{"formula": "trigonal Ho2O2Se", "sg": "P-3m1", "xc": "HSE06+D3", "remark": "4f moments left out", "net magnetic moment μ [Bohr magnetons per atom]": 0.00}
{"formula": "Y5In3", "sg": "P63/mcm", "xc": "r2SCAN", "remark": "the magnetic order is undecided", "net magnetic moment μ [Bohr magnetons per atom]": 0.04}
{"formula": "NaAg4Ga2", "sg": "I4/mmm", "xc": "r2SCAN", "net magnetic moment μ [Bohr magnetons per atom]": 0.00}
{"formula": "thortveitite-type Cd2As2O7", "xc": "HSE06", "net magnetic moment μ [Bohr magnetons per atom]": 0.00}
{"formula": "zinc blende MnS", "xc": "r2SCAN+rVV10", "net magnetic moment μ [Bohr magnetons per atom]": 0.00}
{"formula": "tetragonal SrCu2O2", "sg": "I4_1/amd", "xc": "HSE06", "net magnetic moment μ [Bohr magnetons per atom]": 0.00}
{"formula": "Pd5In2", "sg": "Ibam", "xc": "r2SCAN", "net magnetic moment μ [Bohr magnetons per atom]": 0.00}
{"formula": "rhombohedral Sb3O3Se", "sg": "R-3", "xc": "r2SCAN", "net magnetic moment μ [Bohr magnetons per atom]": 0.00}
{"formula": "Sm3NiSi2", "sg": "Pnma", "xc": "r2SCAN", "remark": "4f moments left out; the magnetic order is undecided", "net magnetic moment μ [Bohr magnetons per atom]": 0.16}
{"formula": "rhombohedral Zn2SnO4", "sg": "R-3", "xc": "HSE06", "net magnetic moment μ [Bohr magnetons per atom]": 0.00}
{"formula": "tetragonal Lu2CoGa8", "sg": "P4/mmm", "xc": "r2SCAN", "net magnetic moment μ [Bohr magnetons per atom]": 0.00}
{"formula": "MAX-phase V2GaN", "xc": "PBEsol", "net magnetic moment μ [Bohr magnetons per atom]": 0.00}